First-principles data

Calculations on C₆H₆ on Mo(111) (simulation cell of 1.55 nm² in the surface plane) with rev-vdW-DF2 (remark: a forced packing, past saturation) yield a work function (3.2 per nm²) of 3.36 eV and a mean Bader charge per adsorbate (3.2 per nm²) of -0.99 e. Calculations on a freestanding 1.71-nm-diameter nanowire oriented along the [100] direction of NiAl (Pm-3m) (56 atoms/cell, cell formula Al₂₈Ni₂₈) with PBEsol on rescaled r²SCAN geometries (remark: this method missed its lab check on elements' work functions) yield a work function of 4.58 eV. Calculations on a free-standing (111) nanofilm (thickness 1.24 nm) of Cu (Fm-3m) (6-atomic-layer slab, ordered O adsorption on the top side at a coverage of 9 × 10¹⁴ atoms/cm²) with r2SCAN (remark: this method missed its lab check on elements' work functions; magnetic here, unlike the bulk, perhaps spuriously) yield a work function (mean of the top and bottom faces) of 5.80 eV. With r²SCAN+rVV10, we obtain for a full inhibitor layer of butylphosphonic acid (bound by BuPO3H2 → PC4H10O3* + ½ H2) on clean cobalt (0001) surface (1.47 nm² surface unit cell, packing density 5.4 molecules/nm²) a work function of 3.54 eV.